Simulation summary

[GGA-PBE] tetragonal AgAl₂Cu [P4mm], Li_Ag, sublattice concentration 1/8 (remark: doubtful): density of states within about 0.4 eV of the Fermi level = 0.387 states/eV per atom